Computed values

DFT (PBEsol) predicts that ordered Sn0.5Ge0.5Se2 (space group C2, #5) (remark: doubtful) has an orientationally averaged electronic relative permittivity ε_r,∞ of 8.252 and a direction-averaged n(0) of 2.873.
PBEsol+D3 gives KNa2P (space group Fm-3m, #225) a cell volume per atom of 22 Å³ per atom.
DFT (r2SCAN) gives BaAu2SnS4 (space group I222) a hole effective mass (harmonic mean over directions) of 0.604 m_e.
hybrid DFT (HSE06) gives Ga2AlB3N2P4 (space group Cm) (+0.75% biaxial strain in the (001) plane) a cell volume per atom of 13 Å³ per atom.
DFT (PBEsol) gives Sr4PbTeSe4 (space group I4/m, #87) a static dielectric constant κ of 20.
DFT (PBEsol) predicts that Au2NiIn (space group I4/mmm) has a bulk elastic modulus of 154 GPa.
r²SCAN+D3(BJ) gives Ca2GeI6 (space group R-3m, #166) a formation energy from the elements of -1.6 eV atom⁻¹.
hybrid DFT (HSE06) gives Cd5MgSe4Te2 (space group P3m1, #156) a calculated minimum direct band gap of 1.059 eV.